With PBEsol, we obtain for the (001) surface plane of Ta$_{10}$Nb (C2/m) (14.2 Å thick) a surface energy of 2.91 J/m².
With MACE-MPA-0 (machine-learned potential), we obtain for the (010) surface of BaMg2S3 (Immm) (5.2 Å film) a surface energy of 0.34 J/m².
With PBEsol, we obtain for the (10$\bar{1}$0) surface plane of TiPdAl (P6$_3$/mmc) (3.8 Å thick) a surface energy of 2.11 J/m².
Measurements on ZrO2 (monoclinic, P21/c) find a mean surface energy of 3.4 J/m² (surface enthalpy, anhydrous surface, averaged over facets, calorimetry on nanoparticles). Calculations on the (110) surface of monoclinic ZrO2 (P21/c) (7.3 Å film) with PBEsol yield a surface energy of 1.31 J/m².
With r2SCAN+SOC, we obtain for the (10-10) surface of Y3PtPd2Sn3 (P-62m) (19.3 Å film) (remark: doubtful: it includes the strain energy of another functional's geometry) a surface energy of 1.34 J/m².
With SOGGA, we obtain for the (100) surface of CaZn3Al (I4mm) (8.3 Å film) (remark: doubtful: it includes the strain energy of another functional's geometry) a surface energy of 1.10 J/m².
With r2SCAN, we obtain for the (11$\bar{2}$0) surface plane of La$_6$Co$_2$Pd (P$\bar{3}$1m) (7.0 Å thick) a surface energy of 0.80 J/m².
With HISS, we obtain for the (001) surface plane of BaAgVTe$_3$ (P2$_1$/m) (9.5 Å thick) (remark: doubtful: it includes the strain energy of another functional's geometry) a surface energy of 0.38 J/m².